Calculated properties

Calculations on a C–N defect pair (C_Ge–N_Ge) in diamond-cubic Ge (Fd-3m, No. 227) (at the experimental lattice parameters, charge state -1, C_3v symmetry) with GGA-PBEsol (remark: the cell may be too small) yield a ⟨d(C–Ge)⟩ (defect C, 3 neighbors, 64-site cell, 1 k-point) of 1.942 Å and a ⟨d(N–Ge)⟩ (defect N, 3 neighbors, 64-site cell, 1 k-point) of 1.936 Å.